DFT results

According to LDA, TaP in I4₁md, No. 109 (+1% uniaxial strain along [001]) has a cell volume per atom of 15.3 Å³ per atom.

At the PBEsol level, CdSr₂O₃ in C2/c, No. 15 shows a cell volume per atom of 15.4 Å³ per atom.

At the HSE06 level, Zn₂Hg₂SSe₃ in R3m, No. 160 shows a cell volume per atom of 25.4 Å³ per atom.

At the HSE06+D3 level, C₈H₇NTe₂ in P2₁, No. 4 shows a cell volume per atom of 13.7 Å³ per atom.

At the PBEsol level, ScBiO₄ in Cmmm, No. 65 (at 2 GPa) shows a cell volume per atom of 12.7 Å³ per atom.

According to r2SCAN, Au2In4Sn in I4mm (-1.2% uniaxial strain along [001]) has a cell volume per atom of 23.3 Å³ per atom.

At the N12 level, BaCaAl4Se4Te4 in C222 shows a cell volume per atom of 29.8 Å³ per atom.

At the HSE06 level, Zn4SSePo2 in I-42m shows a cell volume per atom of 26.4 Å³ per atom.

According to PBE0, Ba₄P₂S in Fd-3m, No. 227 has a cell volume per atom of 42.0 Å³ per atom.

At the PBEsol level, Ruddlesden-Popper Sr₂SnO₄ in I4/mmm, No. 139 (at 3 GPa) shows a cell volume per atom of 14.5 Å³ per atom.

At the r2SCAN level, TiNb₂WCo₂ in I4mm, No. 107 (-1.5% biaxial strain in the (001) plane) shows a cell volume per atom of 14.5 Å³ per atom.

At the r2SCAN level, Na₂Mg₂AsP in P-4m2, No. 115 shows a cell volume per atom of 21.8 Å³ per atom.